Relaxed structures from a DFT study of Ga on Si's site near the interface of amorphous SiO2 on amorphous InGaZnO4

They can include metastable forms and reference structures, such as a clean host or a free molecule. Learned potentials proposed many of the starting structures, and made any amorphous part.

A periodic cell (Ga41In40O300Si69Zn40, net moment 1 μB), relaxed in HSE06:
490
Lattice="11 11 0 -11 11 0 0 0 26.3236" pbc="T T T"
O -6.224 10.323 -0.001
O 4.765 10.322 0.011
Si -1.683 10.084 0.083
Si 9.326 10.084 0.085
O -3.372 9.972 0.176
O 7.634 9.967 0.16
O -1.236 11.556 0.382
O 9.761 11.553 0.422
O -4.274 12.899 0.425
O 6.716 12.898 0.403
O 1.554 7.497 0.516
O 1.562 18.495 0.524
Zn 0.434 5.807 0.591
Zn -2.147 13.156 0.58
Zn 8.843 13.153 0.586
O -6.346 14.757 0.565
O 4.649 14.765 0.562
Zn 0.437 16.809 0.594
O 2.173 2.503 0.723
Ga -4.72 11.159 0.722
Ga 6.283 11.156 0.711
O 2.166 13.507 0.72
O -8.84 10.458 0.816
O 2.139 10.46 0.806
In -5.602 5.804 0.921
In 5.392 5.801 0.914
O -1.472 6.053 0.984
O -1.469 17.052 0.999
O -4.351 7.463 1.116
O 6.65 7.457 1.111
O -1 9.057 1.161
O -0.996 20.041 1.154
In -2.377 7.611 1.859
Ga 0.933 8.725 1.909
In -2.382 18.61 1.869
Ga 0.934 19.716 1.922
Zn 2.989 3.879 1.982
Zn 2.996 14.878 1.978
O -1.949 3.218 2.179
O 1.044 4.729 2.188
In -9.092 12.007 2.198
In 1.903 12.011 2.193
O -1.945 14.223 2.173
O 1.048 15.734 2.193
O -4.96 10.777 2.481
O 6.053 10.778 2.471
O 4.317 5.406 2.667
Zn -6.39 9.386 2.746
Zn 4.618 9.39 2.727
O 4.315 16.412 2.674
O 2.723 8.471 2.828
Ga -0.311 3.6 2.863
O -8.277 8.466 2.852
Ga -0.31 14.606 2.864
O -0.03 7.486 3.07
O -10.25 10.253 3.117
O 0.749 10.257 3.114
O -0.023 18.485 3.092
O -5.006 13.829 3.197
O 5.986 13.832 3.187
O 0.443 2 3.313
O 3.509 10.946 3.337
O 0.435 13.001 3.309
O -7.493 10.938 3.364
O -7.875 13.533 3.441
O 3.117 13.54 3.443
Zn -3.143 13.484 3.451
Zn 7.849 13.483 3.457
O -2.841 8.558 3.638
O 8.167 8.554 3.649
Zn 3.661 6.997 3.742
Ga -5.455 15.504 3.79
Ga 5.54 15.501 3.796
Zn 3.663 17.991 3.764
O -3.997 5.604 3.913
Zn 0.785 5.905 3.906
Zn -3.589 10.307 3.852
Zn 7.401 10.298 3.861
O -3.989 16.602 3.917
Zn 0.799 16.901 3.907
In -5.97 12.201 4.024
In 5.03 12.2 4.019
Ga 2.241 9.856 4.146
Ga -8.769 9.853 4.17
O -2.447 11.844 4.238
O 8.546 11.838 4.241
O -5.86 8.216 4.288
O 5.144 8.209 4.256
O -0.649 4.513 4.494
O -0.642 15.513 4.501
In -0.372 0.617 4.652
In -0.366 11.626 4.66
Zn -4.157 7.396 4.839
Zn 6.838 7.394 4.848
In -1.053 8.172 4.752
In -1.052 19.163 4.775
O 2.417 6.128 4.918
O 2.413 17.136 4.946
Ga -8.454 13.203 5.168
Ga 2.555 13.207 5.176
O -4.827 10.898 5.279
O 6.147 10.883 5.266
In -2.597 4.936 5.356
O -9.271 11.56 5.402
O 1.734 11.563 5.396
O -6.245 15.571 5.449
In -2.589 15.935 5.36
O 4.751 15.578 5.457
O -3.712 14.164 5.609
O 7.28 14.166 5.592
O -8.379 9.013 5.72
O 2.664 9.014 5.683
O -0.448 9.838 5.7
O -0.439 20.834 5.714
O -2.415 6.953 5.799
O -2.415 17.946 5.813
O -6.759 12.872 5.91
O 4.252 12.884 5.907
Zn -5.93 9.316 5.995
Zn 5.031 9.309 5.978
O 0.186 7.003 6.053
O 0.18 18.009 6.106
O -0.905 1.859 6.303
O 1.858 3.558 6.256
Zn -0.142 3.654 6.34
Ga 3.145 4.983 6.28
O -0.918 12.86 6.323
Zn -0.139 14.649 6.346
O 1.857 14.559 6.263
Ga 3.145 15.979 6.297
In -3.093 12.247 6.361
In 7.92 12.262 6.36
Ga 1.889 7.531 6.482
Ga 1.88 18.526 6.524
Ga -5.362 14.524 6.737
Ga 5.635 14.522 6.741
O -4.761 7.97 6.992
O 6.228 7.959 6.952
In 2.014 10.485 7.246
O -1.578 4.785 7.263
In -9.01 10.485 7.256
O -1.573 15.783 7.278
O 3.011 6.4 7.421
O 8.181 10.513 7.424
Ga -0.993 6.622 7.466
O -2.799 10.523 7.456
O 2.989 17.384 7.455
Ga -0.998 17.62 7.507
Zn -0.935 9.806 7.579
O -6.757 10.164 7.57
O 4.242 10.158 7.577
O -4.885 12.85 7.63
O 6.122 12.84 7.616
Zn -0.963 20.821 7.591
O -4.433 4.91 7.687
Ga -6.51 11.986 7.653
Ga 4.5 11.974 7.656
O -4.444 15.897 7.708
Ga -3.459 8.87 7.91
Ga 7.517 8.865 7.886
O -7.028 14.886 7.874
O 3.979 14.895 7.894
O 1.544 8.62 8.096
O -1.778 8.118 8.235
O -8.271 12.259 8.202
O 2.738 12.267 8.176
O -1.797 19.121 8.248
O 1.576 19.62 8.187
Zn -0.655 1.653 8.336
Ga 2.365 3.032 8.434
Zn -5.296 6.633 8.399
Zn 5.676 6.665 8.38
O -10.694 10.981 8.445
O 0.316 10.984 8.441
Zn -0.665 12.646 8.35
Ga 2.377 14.024 8.448
O -2.543 13.234 8.502
O 8.474 13.233 8.45
Ga -3.046 4.038 8.599
Ga -3.047 15.039 8.599
O 0.532 3.255 8.72
O 0.366 6.135 8.708
O 0.542 14.252 8.736
O 0.358 17.157 8.781
In 2.255 7.002 9.363
Ga -4.227 12.521 9.445
Ga 6.803 12.496 9.419
In 2.29 17.97 9.404
O -6.648 7.649 9.509
O 4.318 7.684 9.487
Ga -0.226 4.695 9.643
O -4.147 9.185 9.61
O 6.84 9.157 9.586
In -6.256 9.629 9.705
O -5.989 11.725 9.697
O 5.019 11.731 9.693
Ga -0.217 15.676 9.668
In 4.747 9.643 9.767
Zn -6.212 15.134 9.769
Zn 4.821 15.094 9.812
O -2.061 4.912 9.913
O 6.616 14.316 9.935
O -2.055 15.908 9.908
Zn 0.863 9.69 9.968
O -4.426 14.326 9.999
Zn 0.897 20.631 9.983
O -7.908 14.03 10.225
O 3.107 14.036 10.241
O -4.7 6.159 10.429
O -4.69 17.219 10.363
O 3.484 5.58 10.487
O 3.497 16.566 10.571
O -8.149 10.103 10.728
O 2.818 10.157 10.754
O 10.277 10.332 10.835
O -0.752 10.433 10.832
O 7.674 11.731 10.848
In -2.685 9.747 10.94
In 8.327 9.672 10.912
O -3.411 11.794 10.94
In -7.932 12.114 10.911
O 1.291 8.046 10.961
In 3.156 12.147 10.997
Ga -3.059 16.917 11.143
O 1.387 18.994 11.098
Ga -3.063 5.851 11.217
O 0.529 5.009 11.289
Ga -6.217 6.735 11.321
Ga 4.769 6.777 11.27
O 0.546 15.99 11.322
O -1.191 13.563 11.436
O -1.218 2.529 11.457
Zn 2.395 4.333 11.506
Zn 2.381 15.288 11.537
O -2.042 7.297 11.684
O -2.011 18.327 11.652
Ga -0.461 0.883 11.826
In -3.198 13.734 11.827
In 7.756 13.675 11.82
Ga -0.408 11.94 11.857
O 1.256 1.498 11.956
O 4.753 8.568 12.021
O 1.29 12.624 11.991
O -6.253 8.478 12.089
In 0.124 6.957 12.317
O 5.739 13.491 12.358
In 0.133 17.916 12.352
O -3.354 15.715 12.515
Zn -0.344 3.856 12.627
O -3.408 4.648 12.571
O -5.247 13.63 12.554
In -8.307 8.909 12.726
In 2.671 8.989 12.711
Zn -0.352 14.852 12.651
O -3.459 9.504 12.844
O 7.554 9.475 12.826
O 4.631 5.8 12.924
O -7.378 12.125 12.992
O 3.625 12.125 13.059
O 4.57 16.704 13.079
O 2.034 7.078 13.309
O 2.361 4.048 13.38
O 9.921 11.027 13.408
O -1.088 11.089 13.413
O 2.2 17.857 13.398
Zn -2.484 7.912 13.548
Ga 5.74 9.188 13.538
Si -5.916 12.486 13.525
Si 5.131 12.539 13.547
O 2.453 15.166 13.468
Zn -2.491 18.907 13.544
Ga -5.246 9.16 13.56
O -0.733 5.513 13.651
O -0.616 8.452 13.671
O -5.072 11.148 13.721
O 5.929 11.129 13.7
Zn -3.082 11.234 13.746
O -0.744 16.512 13.661
O -0.597 19.38 13.707
O -9.625 10.117 13.768
O 1.353 10.235 13.756
Zn 7.902 11.197 13.75
In -5.022 15.491 13.767
In 1.874 2.051 13.936
Ga 3.02 5.697 13.949
In 5.969 15.228 13.894
Si 3.123 16.614 13.905
In 1.919 13.001 14.009
O -2.76 13.136 13.995
O 8.217 13.094 14.011
O -0.151 2.656 14.149
Si -0.172 9.924 14.145
Si -0.163 20.872 14.149
O -0.12 13.68 14.17
O 6.672 7.759 14.442
O -4.306 7.774 14.456
O -6.908 9.224 14.536
O 4.09 9.194 14.539
O -5.867 13.647 14.688
O 5.112 13.554 14.775
Si -1.542 2.541 14.974
Si -1.523 13.564 14.982
Si -1.198 5.442 15.192
Si -1.211 16.468 15.206
O -2.296 6.637 15.436
O -2.305 17.663 15.443
O -1.893 4.024 15.527
O -4.609 5.303 15.524
O -1.878 15.042 15.545
O -4.55 16.273 15.519
O 3.437 16.631 15.492
O 3.534 5.749 15.651
Si -3.94 6.715 15.651
O -0.645 10.054 15.706
Si -3.953 17.728 15.656
O -0.633 21.028 15.707
O -8.666 12.911 15.865
O 2.121 12.935 15.976
O 0.087 5.632 16.14
Si 4.079 9.63 16.114
Si -6.93 9.659 16.112
O 0.073 16.688 16.141
O -1.293 1.543 16.217
O -1.31 12.559 16.222
O -5.639 10.614 16.301
O 5.39 10.551 16.32
O -3.117 10.77 16.486
O 7.901 10.756 16.494
O -8.249 10.434 16.601
O 2.767 10.446 16.559
Si -1.51 11.019 16.663
Si 9.505 11.004 16.658
Si 3.611 16.107 17.02
Si 3.631 5.118 17.101
O 6.683 7.336 17.097
O -4.28 7.356 17.091
O -6.703 8.414 17.09
O 4.267 8.393 17.122
Si -8.489 11.966 17.125
O -6.581 14.711 17.099
O 4.385 14.715 17.073
Si 2.484 11.941 17.156
Si -4.496 11.178 17.269
Si 6.516 11.168 17.269
O -4.703 12.776 17.413
O 6.305 12.766 17.407
Si 0.611 5.481 17.649
O 2.116 15.969 17.645
Si 0.598 16.514 17.643
O 2.12 4.91 17.704
Si 5.294 7.448 17.93
Si -5.683 7.46 17.892
Si 4.954 13.504 17.947
O 3.789 12.389 18.023
Si -6.043 13.506 17.998
O 4.496 17.082 17.972
O 4.505 6.059 18.112
O -9.764 12.012 18.112
O -7.214 12.391 18.053
O -1.087 10.765 18.188
O 9.945 10.761 18.182
O 1.277 11.881 18.23
O 0.578 6.976 18.279
O 0.557 17.999 18.293
O -0.4 4.534 18.498
O -0.385 15.54 18.489
O -4.542 10.52 18.741
O 6.486 10.536 18.757
Si -0.051 0.723 19.015
Si -0.075 11.693 19.054
O -0.91 2.06 19.307
O -5.24 8.058 19.339
O -0.897 13.066 19.281
O 5.781 8.072 19.354
O 5.338 14.074 19.421
O -5.645 14.059 19.468
O 2.603 8.101 19.599
O 2.591 19.101 19.61
Si 1.161 7.374 19.715
Si 1.144 18.384 19.731
Si -0.649 3.573 19.769
Si -0.643 14.573 19.757
Si -5.131 9.584 19.91
Si 5.883 9.599 19.916
O -6.656 9.936 20.338
O 4.352 9.946 20.33
O -10.614 11.034 20.399
O 3.133 4.01 20.474
O 0.171 8.393 20.485
O 0.261 11.022 20.474
O 3.121 15.018 20.456
O 0.161 19.407 20.502
O 1.35 6.032 20.58
O 1.331 17.033 20.582
O 0.662 3.523 20.699
O -1.885 4.102 20.694
O 0.659 14.521 20.698
Si -6.291 14.836 20.709
Si 4.701 14.836 20.673
O -1.884 15.099 20.678
O 5.294 5.335 20.906
Si -7.671 8.806 20.873
Si 3.337 8.814 20.859
O 5.276 16.341 20.872
Si 1.779 4.581 21.108
Si 1.773 15.583 21.106
Si 0.615 9.71 21.328
O -4.269 9.769 21.251
O 6.73 9.783 21.269
Si 0.626 20.737 21.312
O -6.951 7.636 21.742
O 4.051 7.644 21.738
O -8.817 9.556 21.73
O 2.187 9.575 21.699
O 4.963 13.995 22.025
Si -5.982 6.388 22.072
Si 5.022 6.402 22.086
O -6.042 13.989 22.059
Si -2.18 3.954 22.275
Si -2.176 14.974 22.262
O -4.524 6.95 22.427
O 6.477 6.973 22.443
O -3.459 14.046 22.532
O 7.54 14.017 22.53
O 1.918 4.729 22.703
O -0.154 9.78 22.725
O 1.916 15.731 22.701
O -0.195 20.878 22.673
O -2.098 8.021 22.833
Si -4.224 10.358 22.774
Si 6.747 10.367 22.792
O -2.094 19.06 22.837
O -4.893 11.825 22.878
O 6.062 11.827 22.891
O -0.847 3.418 23.008
O -2.469 5.397 23.008
Si -4.875 13.421 23.009
Si 6.108 13.424 23
O -0.847 14.437 23.003
O -2.45 16.429 22.973
O -2.641 10.591 23.072
O 8.322 10.619 23.116
Si -3.145 6.868 23.215
Si -3.13 17.891 23.209
O 4.371 5.572 23.344
O 4.372 16.556 23.331
Si -1.557 9.451 23.4
Si 9.437 9.498 23.396
O -4.878 9.358 23.834
O 6.088 9.362 23.843
Si 2.921 5.069 23.904
Si 2.921 16.067 23.901
O -5.2 13.869 24.532
O 5.783 13.894 24.518
Si -0.434 3.453 24.577
Si -0.436 14.465 24.572
O 2.363 6.354 24.732
O 2.372 17.355 24.731
O 0.736 2.373 24.831
O 2.969 3.707 24.794
O -3.416 6.912 24.821
O 0.731 13.38 24.826
O 2.966 14.705 24.79
O -3.392 17.921 24.819
O -1.318 9.399 24.985
O -1.276 20.44 24.975
O -8.165 9.094 25.077
O 2.833 9.094 25.075
O -8.018 11.932 25.104
O 2.977 11.933 25.103
O -0.114 4.944 25.169
O -0.113 15.953 25.171
O -1.865 3.185 25.328
O -1.867 14.197 25.323
Si 2.248 2.376 25.429
Si 2.242 13.377 25.426
In -2.302 5.269 25.638
In 6.192 8.447 25.625
In -4.808 8.453 25.626
In -2.299 16.278 25.648
Si 2.753 7.588 25.708
Si 2.758 18.587 25.711
Si -7.83 10.492 25.879
Si 3.163 10.492 25.879
Si -5.042 14.213 26.1
Si 5.949 14.218 26.091
O -6.69 7.289 26.187
O 4.305 7.287 26.185
O -4.124 4.555 26.32
O -4.124 15.558 26.318

A periodic cell (Ga41In40O300Si69Zn40, charge -1), relaxed in HSE06:
490
Lattice="11 11 0 -11 11 0 0 0 26.3236" pbc="T T T"
O -4.123 4.559 0.002
O 4.763 10.329 0.001
Si -1.684 10.083 0.08
Si 9.307 10.073 0.095
O -3.374 9.969 0.166
O 7.617 9.967 0.173
O 9.75 11.548 0.393
O -1.244 11.558 0.374
O -4.278 12.898 0.417
O 6.712 12.899 0.4
O 1.554 7.5 0.516
O 1.549 18.501 0.522
Zn 0.433 5.809 0.597
Zn -2.155 13.156 0.596
Zn 8.842 13.151 0.587
O -6.353 14.759 0.554
O 4.648 14.769 0.56
Zn 0.431 16.809 0.597
O 2.175 2.508 0.717
Ga -4.72 11.157 0.715
Ga 6.272 11.161 0.718
O 2.173 13.512 0.722
O -8.831 10.472 0.808
O 2.14 10.469 0.804
In -5.606 5.805 0.926
In 5.387 5.8 0.91
O -1.474 6.059 0.98
O -1.474 17.053 0.999
O -4.352 7.462 1.111
O 6.649 7.451 1.11
O -1.003 9.059 1.162
O -1.014 20.045 1.176
In -2.379 7.612 1.864
Ga 0.935 8.721 1.918
In -2.389 18.6 1.888
Ga 0.923 19.706 1.936
Zn 2.986 3.88 1.984
Zn 2.986 14.884 1.99
O -1.96 3.219 2.178
O 1.039 4.73 2.189
In -9.09 12.009 2.196
In 1.908 12.015 2.197
O -1.956 14.223 2.184
O 1.042 15.735 2.193
O -4.956 10.769 2.47
O 6.05 10.779 2.476
O 4.315 5.404 2.664
Zn 4.62 9.389 2.744
O 4.311 16.407 2.676
O -8.287 8.461 2.849
O 2.722 8.472 2.831
Zn -6.387 9.38 2.75
Ga -0.32 3.601 2.862
Ga -0.318 14.608 2.868
O -0.031 7.483 3.072
O -10.252 10.25 3.11
O 0.752 10.257 3.113
O -0.037 18.477 3.098
O -5.014 13.832 3.179
O 5.982 13.829 3.189
O 0.421 1.989 3.287
O 3.509 10.947 3.337
O 0.429 12.999 3.296
O -7.488 10.932 3.352
O -7.89 13.525 3.431
Zn -3.147 13.501 3.487
O 3.113 13.541 3.451
Zn 7.848 13.485 3.47
O -2.841 8.556 3.64
Zn 3.66 6.994 3.746
O 8.162 8.557 3.658
Ga -5.45 15.505 3.788
Ga 5.539 15.499 3.801
Zn 3.653 17.989 3.764
O -3.997 5.6 3.915
Zn 0.782 5.901 3.919
Zn -3.589 10.306 3.854
Zn 7.398 10.3 3.873
O -3.988 16.608 3.92
Zn 0.788 16.899 3.924
In -5.966 12.198 4.013
In 5.03 12.199 4.03
Ga -8.77 9.859 4.167
Ga 2.241 9.86 4.155
O -2.444 11.839 4.241
O -5.863 8.201 4.275
O 5.141 8.204 4.262
O 8.544 11.839 4.251
O -0.654 4.51 4.492
O -0.649 15.519 4.5
In -0.37 0.62 4.653
In -0.361 11.622 4.652
Zn -4.161 7.391 4.849
In -1.054 8.169 4.758
In -1.055 19.168 4.785
O 2.419 6.129 4.92
Zn 6.833 7.396 4.867
O 2.411 17.129 4.946
Ga -8.444 13.203 5.172
Ga 2.561 13.207 5.188
O -4.842 10.88 5.259
O 6.136 10.873 5.268
In -2.598 4.935 5.366
O -9.266 11.557 5.382
O 1.744 11.559 5.395
O -6.246 15.568 5.444
In -2.6 15.946 5.386
O 4.753 15.576 5.462
O -3.697 14.157 5.569
O 7.283 14.16 5.591
O -8.374 9.01 5.711
O 2.669 9.011 5.687
O -0.426 9.832 5.696
O -0.424 20.836 5.715
O -2.414 6.952 5.797
O -2.416 17.958 5.82
O -6.746 12.876 5.891
O 4.258 12.886 5.918
Zn -5.938 9.311 5.984
Zn 5.028 9.303 5.992
O 0.189 6.998 6.055
O 0.185 18.011 6.106
O 1.858 3.567 6.229
O -0.893 1.86 6.307
Zn -0.13 3.655 6.348
Ga 3.147 4.977 6.285
O -0.887 12.86 6.307
O 1.863 14.562 6.265
Zn -0.132 14.656 6.34
Ga 3.147 15.981 6.302
In -3.063 12.26 6.366
In 7.936 12.27 6.378
Ga 1.891 7.53 6.49
Ga 1.885 18.532 6.529
Ga -5.361 14.524 6.734
Ga 5.634 14.518 6.749
O -4.762 7.955 6.968
O 6.232 7.957 6.961
In -9.006 10.486 7.249
O -1.569 4.784 7.263
In 2.02 10.483 7.253
O -1.547 15.79 7.275
O 3.01 6.395 7.424
O -2.796 10.505 7.417
O 8.194 10.502 7.408
Ga -0.978 6.616 7.478
O 2.995 17.388 7.455
Ga -0.981 17.622 7.519
Zn -0.931 9.806 7.575
O -6.757 10.156 7.559
O 4.24 10.154 7.588
Ga -6.503 11.979 7.642
O -4.873 12.842 7.593
O 6.127 12.838 7.625
O -4.403 15.911 7.642
Zn -0.95 20.818 7.596
O -4.42 4.909 7.678
Ga 4.506 11.968 7.675
Ga -3.458 8.858 7.886
Ga 7.526 8.861 7.891
O -7.019 14.886 7.877
O 3.986 14.9 7.903
O 1.55 8.616 8.103
O -8.269 12.269 8.136
O -1.773 8.116 8.228
O 2.741 12.271 8.182
O 1.58 19.623 8.18
Zn -0.64 1.655 8.349
Zn -0.646 12.653 8.346
O -1.784 19.123 8.252
Zn -5.294 6.634 8.4
Zn 5.696 6.649 8.398
O -10.686 10.982 8.447
O 0.32 10.983 8.437
O -2.523 13.237 8.44
O 8.482 13.232 8.449
Ga 2.386 3.02 8.466
Ga 2.387 14.028 8.463
Ga -3.04 4.035 8.603
Ga -3.045 15.04 8.596
O 0.549 3.258 8.719
O 0.376 6.131 8.716
O 0.553 14.255 8.746
O 0.372 17.156 8.786
In 2.277 6.991 9.373
Ga -4.217 12.514 9.407
Ga 6.797 12.502 9.436
In 2.292 17.979 9.411
O -6.645 7.65 9.505
O 4.335 7.668 9.493
O -4.149 9.151 9.584
O 6.858 9.168 9.591
Ga -0.213 4.69 9.655
In -6.251 9.632 9.702
O -5.984 11.728 9.658
O 5.022 11.723 9.699
Ga -0.219 15.678 9.671
In 4.759 9.625 9.789
Zn -6.194 15.104 9.809
Zn 4.828 15.105 9.832
O -2.051 4.907 9.912
O -4.395 14.333 9.913
O 6.623 14.322 9.936
O -2.051 15.913 9.902
Zn 0.872 9.676 9.97
Zn 0.925 20.663 10.002
O -7.887 14.008 10.239
O 3.116 14.038 10.252
O -4.702 6.149 10.428
O -4.684 17.194 10.369
O 3.499 5.562 10.496
O 3.496 16.572 10.578
O -8.135 10.123 10.733
O 2.831 10.149 10.76
O -0.731 10.41 10.836
O 10.298 10.354 10.849
O -3.352 11.755 10.832
In -2.673 9.727 10.906
In 8.348 9.693 10.914
O 7.681 11.743 10.852
O 1.305 8.033 10.962
In -7.846 12.124 11.022
In 3.147 12.142 11.001
O 1.388 19.003 11.099
Ga -3.058 5.85 11.213
Ga -3.071 16.861 11.19
O 0.553 5.006 11.291
Ga -6.213 6.744 11.323
Ga 4.788 6.732 11.311
O 0.534 15.983 11.33
O -1.232 13.545 11.435
O -1.189 2.532 11.463
Zn 2.419 4.319 11.527
Zn 2.368 15.293 11.537
O -2.029 7.292 11.668
O -2.017 18.286 11.671
Ga -0.422 11.934 11.85
In -3.259 13.679 11.819
In 7.786 13.679 11.834
Ga -0.415 0.896 11.863
O 1.294 1.521 11.996
O 4.76 8.545 12.025
O 1.28 12.62 11.98
O -6.245 8.491 12.078
In 0.14 6.948 12.325
O -5.272 13.479 12.336
O 5.757 13.497 12.355
In 0.127 17.917 12.353
O -3.395 15.654 12.539
Zn -0.276 3.841 12.645
O -3.405 4.654 12.57
Zn -0.427 14.852 12.637
In -8.295 8.915 12.736
In 2.677 8.979 12.713
O -3.444 9.507 12.808
O 7.56 9.478 12.814
O 4.658 5.741 12.947
O -7.366 12.088 13.074
O 3.626 12.149 13.059
O 4.575 16.714 13.077
O 2.055 7.069 13.307
O 2.342 4.062 13.402
O 9.925 11.021 13.418
O -1.088 11.085 13.413
O 2.201 17.858 13.389
Zn -2.484 7.925 13.524
Ga -5.237 9.211 13.546
Ga 5.744 9.19 13.533
Si 5.138 12.548 13.541
Si -5.873 12.552 13.549
O 2.468 15.169 13.467
Zn -2.502 18.896 13.542
O -0.728 5.507 13.647
O -0.612 8.445 13.669
O 1.356 10.229 13.749
O 5.93 11.133 13.685
O -5.053 11.152 13.723
Zn 7.907 11.196 13.744
O -0.748 16.508 13.665
O -0.607 19.374 13.713
O -9.629 10.097 13.775
Zn -3.089 11.228 13.761
In -5.089 15.282 13.828
In 5.974 15.236 13.888
Si 3.128 16.621 13.899
In 1.945 2.064 14.002
Ga 3.053 5.697 13.964
In 1.908 13.024 13.997
O -2.76 13.128 14.012
O 8.231 13.09 14.011
Si -0.169 9.921 14.138
O -0.133 2.636 14.153
O -0.126 13.69 14.16
Si -0.165 20.863 14.158
O -4.299 7.799 14.437
O 6.67 7.79 14.449
O -6.902 9.219 14.53
O 4.09 9.209 14.534
O -5.91 13.595 14.751
O 5.13 13.558 14.774
Si -1.523 2.536 14.973
Si -1.522 13.562 14.985
Si -1.203 5.445 15.185
Si -1.227 16.468 15.206
O -2.303 6.637 15.428
O -2.325 17.657 15.432
O -1.887 4.021 15.52
O -4.622 5.327 15.511
O -4.581 16.279 15.483
O 3.433 16.643 15.488
Si -3.947 6.738 15.631
O -1.874 15.037 15.561
Si -3.979 17.716 15.632
O 3.486 5.792 15.687
O -0.637 10.049 15.703
O -0.635 21.023 15.718
O -8.888 12.953 15.981
O 2.128 12.954 15.965
O 0.075 5.645 16.142
Si -6.927 9.676 16.098
Si 4.081 9.651 16.106
O 0.055 16.704 16.146
O -1.294 1.543 16.226
O -1.28 12.559 16.225
O -5.615 10.59 16.312
O 5.387 10.582 16.309
O -3.1 10.782 16.489
O 7.899 10.759 16.502
O -8.241 10.473 16.556
O 2.766 10.465 16.551
Si -1.494 11.021 16.658
Si 9.505 11.005 16.664
Si 3.608 16.121 17.013
Si 3.608 5.15 17.129
O 6.672 7.325 17.084
O -4.299 7.383 17.069
O -6.738 8.426 17.087
O 4.276 8.428 17.127
Si 2.488 11.961 17.145
O 4.386 14.731 17.069
O -6.6 14.756 17.147
Si -8.517 11.97 17.16
Si -4.484 11.193 17.264
Si 6.514 11.186 17.264
O -4.688 12.787 17.419
O 6.313 12.786 17.401
O 2.111 15.977 17.639
Si 0.592 16.523 17.641
O 2.099 4.939 17.74
Si 0.59 5.496 17.652
Si -5.699 7.481 17.874
Si 5.296 7.466 17.924
Si 4.96 13.52 17.938
O -7.203 12.399 18.023
O 3.795 12.405 18.014
Si -6.039 13.519 17.973
O 4.49 17.096 17.967
O 4.476 6.101 18.137
O -1.065 10.763 18.184
O 9.937 10.757 18.191
O 1.287 11.907 18.226
O 0.539 6.992 18.286
O -9.71 11.903 18.251
O 0.559 18.004 18.301
O -0.424 4.545 18.494
O -0.385 15.548 18.496
O -4.519 10.536 18.744
O 6.469 10.563 18.757
Si -0.063 11.7 19.048
Si -0.067 0.697 19.059
O -0.9 2.061 19.298
O -5.248 8.074 19.324
O 5.796 8.09 19.346
O -0.894 13.067 19.281
O 5.344 14.086 19.415
O -5.646 14.038 19.467
O 2.58 8.124 19.587
O 2.597 19.119 19.607
Si 1.143 7.387 19.713
Si 1.16 18.384 19.732
Si -0.65 3.575 19.76
Si -0.65 14.576 19.756
Si -5.123 9.597 19.898
Si 5.881 9.613 19.912
O 4.348 9.946 20.335
O -6.647 9.956 20.332
O 3.136 4.021 20.474
O 0.157 8.401 20.495
O -10.735 11.02 20.48
O 0.281 11.03 20.468
O 3.114 14.975 20.468
O 0.174 19.387 20.526
O 1.35 6.047 20.578
O 1.373 17.029 20.571
O 0.662 3.535 20.689
O -1.886 4.096 20.692
O 0.644 14.53 20.709
Si -6.288 14.824 20.699
Si 4.699 14.833 20.671
O -1.894 15.092 20.678
Si 3.328 8.813 20.85
O 5.308 5.319 20.903
Si -7.665 8.829 20.864
O 5.243 16.349 20.865
Si 1.779 4.594 21.099
Si 1.776 15.575 21.107
O -4.266 9.764 21.248
Si 0.614 9.718 21.329
O 6.731 9.8 21.263
Si 0.615 20.719 21.347
O 4.039 7.628 21.712
O -6.948 7.659 21.742
O -8.811 9.588 21.714
O 2.184 9.568 21.707
O 4.982 13.994 22.021
Si -5.992 6.4 22.066
Si 5.016 6.394 22.069
O -6.05 13.981 22.056
Si -2.171 3.959 22.274
Si -2.188 14.96 22.262
O -4.522 6.939 22.412
O 6.463 6.979 22.434
O -3.464 14.02 22.526
O 7.552 14.022 22.539
O 1.909 4.739 22.697
O -0.163 9.801 22.721
O 1.913 15.734 22.702
O -0.159 20.8 22.741
O -2.102 8.027 22.831
Si -4.232 10.349 22.771
Si 6.767 10.368 22.79
O -2.102 19.035 22.834
O -4.911 11.812 22.881
O 6.089 11.831 22.91
O -0.839 3.425 23.009
O -2.459 5.405 23.001
Si -4.886 13.41 23.005
Si 6.121 13.429 23.004
O -0.858 14.433 23.009
O -2.479 16.411 22.972
O -2.652 10.593 23.081
O 8.349 10.601 23.1
Si -3.147 6.871 23.209
Si -3.15 17.877 23.207
O 4.365 5.571 23.333
O 4.364 16.572 23.329
Si -1.561 9.458 23.399
Si 9.438 9.461 23.413
O -4.883 9.339 23.823
O 6.11 9.362 23.841
Si 2.915 5.074 23.895
Si 2.917 16.075 23.901
O -5.203 13.867 24.527
O 5.786 13.907 24.517
Si -0.433 3.457 24.579
Si -0.442 14.467 24.577
O 2.364 6.361 24.727
O 2.365 17.36 24.733
O 0.735 2.373 24.83
O 2.963 3.712 24.784
O -3.422 6.909 24.814
O 0.731 13.389 24.829
O 2.965 14.713 24.79
O -3.412 17.909 24.815
O -1.313 9.397 24.983
O -1.318 20.391 24.998
O -8.168 9.097 25.075
O 2.829 9.1 25.073
O -8.015 11.939 25.092
O 2.974 11.94 25.099
O -0.112 4.947 25.172
O -0.121 15.959 25.168
O -1.864 3.189 25.329
O -1.868 14.197 25.336
Si 2.248 2.38 25.424
Si 2.242 13.384 25.428
In -2.304 5.273 25.637
In 6.191 8.45 25.628
In -4.814 8.453 25.625
Si 2.751 7.592 25.706
In -2.306 16.279 25.651
Si 2.75 18.593 25.715
Si -7.827 10.499 25.87
Si 3.16 10.498 25.876
Si -5.047 14.212 26.095
Si 5.95 14.223 26.092
O -6.699 7.291 26.194
O 4.304 7.292 26.182
O -6.219 10.325 26.302
O -4.128 15.555 26.317
